r²SCAN+rVV10 gives the reaction Nb-O + H2S → Nb-SH + H-O of one molecule with one Nb-O bond in amorphous Nb2O5 (at one 1.94 Å bond picked as typical, with the attacked Nb bonded to 7 O, and the leaving O to 2 Nb at an angle of 166° to the bond) (remark: this method missed its lab check on reaction energies; a learned potential made the glass; other bonds change too; the search is unsure in glasses with a metal; the attacked bond doesn't fully break) a ΔrG at 25 °C and gas partial pressures of 1 bar each of 0.92 eV, a ΔrG at 400 °C and gas partial pressures of 1 bar each of 1.60 eV and a ΔrG at 900 °C and gas partial pressures of 1 bar each of 2.47 eV.

r²SCAN+rVV10 gives the reaction P-O + HBr → P-Br + H-O of one molecule with one P-O bond in Si32P4O74 supercell representing PSG with Si/P = 8 (single P–O bond (1.58 Å) chosen for low TS and product energies, attacked P with 4 O neighbours, leaving O with 1 P and 1 Si neighbours at an angle of 143° to the bond) (remark: this method missed its lab check on reaction energies; the glass is a bond-switching model) a ΔrG at 25 °C and gas partial pressures of 1 bar each of 0.46 eV, a ΔrG at 400 °C and gas partial pressures of 1 bar each of 1.03 eV and a ΔrG at 900 °C and gas partial pressures of 1 bar each of 1.76 eV.